First-principles data

A neutral H vacancy in Rb2KTeH [P4/mmm] (40-atom cell) was studied in TM, where its total magnetization of the cell equals 1 μ_B and its highest spin magnetic moment among all atomic sites equals 0.021 μ_B.
Within DFT (PBEsol), Nb_i^{0} in wolframite-type iron orthoniobate (calculated in a cell of 24 atoms) (remark: doubtful: a label or description may not fit the structure that was computed) is found to have a total magnetization of the cell of 15 μ_B.
Pt_Al in chalcopyrite copper aluminum sulfide (1 out of 8) was studied in DFT-LDA (remark: doubtful: the moment doesn't fit the electron count, so bands are partly filled on this k-mesh), where its total magnetization of the cell equals 1.477 μ_B and its highest spin magnetic moment among all atomic sites equals 0.432 μ_B.
S substituting for Br in CsRbBrI [P4/mmm] (1 in 8) was studied in DFT (r2SCAN), where its total magnetization of the cell equals 0.999 μ_B and its highest spin magnetic moment among all atomic sites equals 0.517 μ_B.